At the HSE06 ΔSCF on r2SCAN geometries level, Ca on Hf's site next to Nb on Hf's site in monoclinic HfO2 in P21/c (charge -1, atom: O with 1 Nb at 1.87 Å, 1 Hf at 2.10 Å and 1 Ca at 2.38 Å, 1.9 Å from the defect) (remark: such values missed their lab check) shows a ΔEB(O 1s) relative to the same site in the perfect lattice of -0.06 eV and a ΔEB(O 1s) relative to the perfect-crystal O site average of -0.32 eV.

According to r2SCAN ΔSCF, an O atom (neighbours Ga at 1.79 Å (which has 4 O), Ga at 1.86 Å (4 O), Ga at 2.02 Å (5 O)) in amorphous In-Ga-Zn oxide (In:Ga:Zn = 1:3:2) (defect-free, quenched sample 6) (remark: not checked against measurements; a learned potential made the glass) has an O 1s XPS binding energy shift vs. the mean over O atoms in the defect-free film of 0.34 eV.

According to PBEsol ΔSCF on r2SCAN+rVV10 geometries, an O atom (bonded to C; one of 5 alike) of intact adsorbed dicobalt hexacarbonyl tert-butylacetylene on clean surface of InGaZnO4 in the amorphous phase (adsorbed at a surface density of 0.86 × 10¹⁴ per cm²) (remark: not checked against measurements; one small patch, and a learned potential made the glass; less sure, as electrons probably drifted into a level that the hole pulls down) has a core-level O 1s binding-energy shift (relative to O bonded to C in gaseous CCTBA) of -0.21 eV.

At the r2SCAN ΔSCF on HSE06 geometries level, an O atom (bonded to 3 Al at 1.76 to 1.90 Å; 2.6 Å from the defect's centre; 3.0 Å into the amorphous Al2O3 from the interface) at interstitial H (charge -1; 3.1 Å into the amorphous Al2O3 from the interface) in a stack of a-ZrO2-coated a-Al2O3 (remark: atoms' shifts narrowly missed their lab check; one small model of the interface; includes a wider rearrangement of the stack) shows an O 1s chemical shift relative to the same atom in the absence of the defect of -0.65 eV.